Crystal	Space group	System	Theory	Remark	Result	observed
kyanite (Al2SiO5)	P-1	In substituting for Al (site 2 of 4), 1 in 8	evGW0@r²SCAN	-	theoretical largest Eg near the Fermi energy 8.129 eV; theoretical ε(lowest unoccupied) − ε(highest occupied) 8.129 eV	undoped Al2SiO5 (kyanite, P-1): band gap 9.4 eV (300 K, normal-incidence specular reflectance)
Cd2SeTe	I-42d, no. 122	Te-site Bi (Bi_Te), site fraction 1/8	HSE06	doubtful	theoretical largest Eg near the Fermi energy 0.596 eV; total spin magnetic moment of the cell 1 μ_B	-
potassium pentavanadate	P31m, no. 157	O-site P (P_O) (site 1 of 4), site fraction 1/28	HSE06	doubtful	theoretical largest Eg near the Fermi energy 1.058 eV	-
Ga2SeS	R-3m, no. 166	neutral Ga vacancy (V_Ga) (next to 1 Ga and 3 Se), supercell of 32 atoms	r²SCAN+D3(BJ)	-	theoretical largest Eg near the Fermi energy 0.747 eV; theoretical ε(lowest unoccupied) − ε(highest occupied) 0.000 eV	-